1. (10-2)-oriented triclinic In2O5P surface (space group P-1), O termination above O and O: r2SCAN energy of filled surface states above the top of the valence band 0.11 eV, lowest empty surface level below the bottom of the conduction band 0.35 eV, average surface stress (fxx + fyy)/2 (positive in tension) 2.2 N/m
2. PrInO3 (space group Pnma), self-trapped hole: r2SCAN self-trapping energy 0.27 eV, trap level above the valence band edge 1.46 eV, lattice distortion energy 1.19 eV